initially bare NbN(100), after replacing 1.3 N per nm² by O, removal of one surface atom as NbO(g), 0.78 nm² cell by r²SCAN+rVV10 (remark: not checked against measurements; a rebuilt layer, which a real surface needn't reach; an upper bound) → E_removal (easiest site found, any ligands from the surface) 7.46 eV
siloxane-bridged α-quartz SiO2(0001) with 7.0 HBr/nm² adsorbed on the bare surface, removal of one surface atom as H2O(g), 1.44 nm² cell by rev-vdW-DF2//r²SCAN+rVV10 (remark: not checked against measurements; a rebuilt layer, which a real surface needn't reach; an upper bound) → E_removal (easiest site found, any ligands from the surface) 0.85 eV